DFT results

TPSS gives Sn3Ge7Si2 (Cm) (remark: doubtful: it includes the strain energy of another functional's geometry) a formation energy of 0.09 eV per atom. Experimentally, CS2 (Cmce) at ambient pressure has a density of 1.554 g/cm³. HSE06+D3 predicts that carbon bisulfide (No. 60) (at a pressure of 1 GPa) has a lattice constant a of 5.767 Å, a lattice constant b of 7.511 Å, a lattice constant c of 7.034 Å, a density of 1.660 g/cm³, a mean distance to the nearest neighbour of 1.540 Å and a shortest distance from C to its first shell of neighbours of 1.540 Å. DFT-HSE06 predicts that Pt4Au3Sn (No. 139) (lattice fixed to that of Pt4Cu3Sn) has a calculated band gap of 0.00 eV. DFT-r2SCAN gives Pt4Ru5 (I4/mmm) (on the lattice of Ag4Ru5) a calculated band gap of 0.00 eV. r²SCAN+rVV10 gives Cu2MoI6 (No. 148) a net magnetic moment of 0.23 μB per atom. vdW-DF2 gives SnV2S5Te (No. 156) a net magnetic moment of 0.22 μB per atom. DFT-PBEsol gives TlLaIn2Cl6 (R3) (remark: doubtful) a hole mass (harmonic mean over directions) of 2.233 m_e and a longitudinal speed of sound in a polycrystal of 2.155 km/s. As measured, USb (6-coordinated, Fm-3m) has a bulk modulus of 62 GPa. DFT-r2SCAN predicts that uranium monoantimonide (No. 194) (initial structure: wurtzite) (remark: doubtful) has a bulk modulus of 23 GPa.